Simulation summary

## rhombohedral LaThP2 (No. 166)
PBEsol, Reuss's bound at 300 K results
PBEsol Reuss bulk modulus KR at 300 K: 95.9 GPa

## CaIrIn4 (Pmma)
r2SCAN results
ρ: 8.26 g/cm3
energy above the convex hull of competing phases: -17 meV per atom
atomization energy per atom: 3.60 eV/atom
N(EF): 0.21 per eV per atom

## trigonal BiTiSbO6 (No. 163)
HSE06 results
remark: without LO-TO splitting
ω_max(Γ): 712 cm^-1

## tetragonal NaInH4 (No. 88)
r2SCAN results
dominant Raman peak position (1500–3000 cm⁻¹ window): 1644 cm^-1
Raman scattering efficiency of the strongest peak in the 1500–3000 cm⁻¹ range: 1119.7 10⁻⁹ per cm and steradian
total Raman efficiency S_tot in the 1500–3000 cm⁻¹ window without LO lines: 1583.6 10⁻⁹ per cm and steradian
fraction of the full spectrum's integrated Raman intensity due to the strongest line from 1500 to 3000 cm⁻¹: 45 %